Simulation summary

| formula | symmetry | case | functional | remark | initial-state As 3d BE shift vs. pristine bulk (one atom, 5.9 Å from defect center) [eV] |
|---|---|---|---|---|---|
| zinc-blende GaAs | F-43m | N on As's site next to a vacancy of As, charge +1 | r2SCAN | such values missed their lab check; one k-point can split like atoms by about 0.3 eV | 0.18 |